Simulation summary

Compound & Space group & Theory & Bulk modulus [GPa] \\
\hline
Cu8AgAu & P2/m & EAM (force field) & 123 \\